Within HSE06, the C1 Ge3 Si6(112̄0) surface (R3m) (slab thickness = 3.7 Å) is found to have an ionization potential (IP) of 5.4 eV.
the Be1 P2 Rb4(112̄0) surface (R3̄m) (slab thickness = 14.4 Å) was studied in sX-LDA, where its ionization potential (IP) equals 2.6 eV.
the ordered GaP₀.₂As₀.₈(100) surface (I4̄m2) (slab thickness = 4.0 Å) was studied in WC, where its ionization potential (IP) equals 5.2 eV.
the F6 Mn2 Sr1(010) surface (C2/m) (slab thickness = 4.1 Å) was studied in r2SCAN (remark: not the ground state), where its ionization potential (IP) equals 5.2 eV.
the Br2 Cl4 K2 Ru1(101) surface (I4/mmm) (slab thickness = 11.4 Å) was studied in r2SCAN, where its ionization potential (IP) equals 5.8 eV.
the ordered Mg₀.₂₅Cd₀.₇₅S₀.₅Te₀.₅(010) surface (Cm) (slab thickness = 4.3 Å) was studied in PBEsol, where its ionization potential (IP) equals 5.8 eV.
Within LDA, the Bi1 Cu1 S2(100) surface (Fdd2) (slab thickness = 3.8 Å) is found to have an ionization potential (IP) of 4.7 eV.
the Ba1 Cr1 F8 Sr2(110) surface (P1̄) (slab thickness = 7.1 Å) was studied in PBEsol, where its ionization potential (IP) equals 4.5 eV.
Within r2SCAN, a neutral Br vacancy in a sheet of RhPoBr (36-atom cell) is found to have an ionization potential (IP) of 4.4 eV.
A Vac_Pt (q = 0) center in a sheet of Ac1 I1 Pt1 (24-atom simulation cell) was studied in PBEsol, where its ionization potential (IP) equals 4.3 eV.
A sheet of Bi5SbS2Te7 (Cm) (2 layers) was studied in HISS (remark: doubtful), where its ionization potential (IP) equals 5.7 eV.
Within r2SCAN, the Rh1 Sn1 Te1(110) surface (P2₁/c) (slab thickness = 8.8 Å) is found to have an ionization potential (IP) of 4.9 eV.
Within PBEsol, the Au1 Na1 Se2(010) surface (P2₁/c) (slab thickness = 12.5 Å) is found to have an ionization potential (IP) of 4.6 eV.
the ordered GaP₀.₂As₀.₆Sb₀.₂(010) surface (Imm2) (slab thickness = 4.0 Å) was studied in r2SCAN, where its ionization potential (IP) equals 5.0 eV.
the Ba5 P4(001) surface (Cmce) (slab thickness = 8.3 Å) was studied in mBEEF, where its ionization potential (IP) equals 2.3 eV.
A 2D slab of Se4 Sn1 Zr1 (P2/c) (1-layer) was studied in r2SCAN, where its ionization potential (IP) equals 6.3 eV.
the ordered Sn₀.₅Ge₀.₅O₂(100) surface (I4₁md) (slab thickness = 9.8 Å) was studied in r2SCAN+D3(BJ) (remark: doubtful: the cell isn't fully relaxed), where its ionization potential (IP) equals 7.4 eV.
Within PBEsol, the ordered Si₀.₅Sn₀.₅(001) surface (Pnnm) (H-terminated 10.6 Å slab) is found to have an ionization potential (IP) of 4.6 eV.
The (100) surface of Rb2PdSSe (Cmc21) (7.4 Å film) was studied in r2SCAN+D3(BJ)-ATM, where its ionization potential (IP) equals 2.8 eV.
Within r2SCAN, the (010) surface of CsRbTlSb (Imm2) (12.4 Å film) is found to have an ionization potential (IP) of 1.9 eV.
Within mBEEF, the (010) surface of MgZnS2 (Pmc21) (13.5 Å film) is found to have an ionization potential (IP) of 6.5 eV.
Within r2SCAN, the H6 Ir1 Na1 Ra1(110) surface (F4̄3m) (slab thickness = 8.4 Å) (remark: doubtful: the cells may differ in a second way, such as a distortion that only some of them made, so their differences needn't come from the stated change) is found to have an ionization potential (IP) of 4.7 eV.
Within HSE06, the F3 H1 Mg1 Rb2(100) surface (Immm) (slab thickness = 10.1 Å) is found to have an ionization potential (IP) of 5.3 eV.
the Ba1 Br1 H1 O1(010) surface (Pnma) (slab thickness = 10.8 Å) was studied in PBEsol+D3, where its ionization potential (IP) equals 5.7 eV.